Computed values

Mo2CrRuN4 (space group P-3m1), (10-10) surface, 4.9 Å film by PBEsol → WF 4.88 eV
rubidium indium phosphide (RbInP) (space group #12), (010) surface, 10.4 Å film by WC → E_vac − E_CBM 2.23 eV
MnBiO4 (space group Cmmm), Cd substituting for Mn, 1 in 4 by PBEsol+DMFT → maximum long-time d-shell magnetic moment in the paramagnetic phase 3.429 μ_B, maximum short-time (τ = 0) d-shell moment 3.590 μ_B
Al2MoO6 (space group P42/mnm) by r2SCAN-L → electron band mass 1.04 m₀